First-principles data

Within DFT-HSE06, Bi₂FeO₆Sn [P2₁/c] is found to have a volume of 13 Å³/atom.